Simulation summary

According to ωB97M-V/SMD//B3LYP-D4, Si-H scission by OH⁻ (aq., Si(GeH3)F2-H cluster for SiGe) (3 further explicit waters, etchant at 1 mol/L, associative path) (remark: this method missed its lab check; the change with temperature is unreliable; another path, with a much lower barrier, may be taken instead) has a Gibbs free energy barrier at 80 °C (largest rise from the reactants or any preceding minimum) of 76.0 kJ/mol and a lg(k/s⁻¹) per bond from Eyring theory at 80 °C and c(etchant) = 1 mol/L of 1.6.
According to ωB97M-V/SMD//B3LYP-D4, the aqueous Si(OH)3-H + OH⁻ reaction (Si-H bond broken) (3 further explicit waters, etchant at 1 mol/L, associative path) (remark: this method missed its lab check; the change with temperature is unreliable) has a Gibbs free energy barrier at 80 °C (largest rise from the reactants or any preceding minimum) of 52.1 kJ/mol and a lg(k/s⁻¹) per bond from Eyring theory at 80 °C and c(etchant) = 1 mol/L of 5.2.